Computed values

1. orthorhombic ordered GeS₀.₅Se₀.₅ [Pmc2₁], free-standing 2D crystal, number of layers: 4: rev-vdW-DF2 energy of cleavage 0.5 J/m²
2. trigonal ordered HfTe₀.₅Se₁.₅ [P3̄m1], free-standing 2D crystal, number of layers: 2: PBE+D3(BJ) energy of cleavage 0.5 J/m²
3. trigonal Ge2 S5 Sb1 Sc1 [P3m1], free-standing 2D crystal, layer count 1: r2SCAN+rVV10 energy of cleavage 0.4 J/m²
4. 1T-SnSe₂ [P3̄m1], free-standing 2D crystal, number of layers: 2: PET-OMat-S+D3(BJ) (machine-learned potential) energy of cleavage 0.4 J/m²
5. rhombohedral Cd1 S3 Sn1 [R3m], free-standing 2D crystal, layer count 1: PBE+D3(BJ) energy of cleavage 0.5 J/m²
6. 2H-SnS₂, free-standing 2D crystal, number of layers: 3: SevenNet-0+D3(BJ) (machine-learned potential) energy of cleavage 0.3 J/m²
7. monoclinic ordered Hf₀.₅Zr₀.₅Se₂ [C2/m], free-standing 2D crystal, layer count 1: PBE+D3(BJ) energy of cleavage 0.4 J/m²
8. α-SnSe [Pnma], sheet, 2 layers: LDA (remark: doubtful) energy of cleavage 0.4 J/m²